| Crystal | Symmetry | Functional | Remark | ΔHf [eV atom⁻¹] |
|---|---|---|---|---|
| GaPd8 | No. 139 | optB88-vdW | doubtful: it includes the strain energy of another functional's geometry | -0.2 |
| Al3As2BiGaSb | No. 8 | DFT (LDA) | doubtful: it includes the strain energy of another functional's geometry | -0.2 |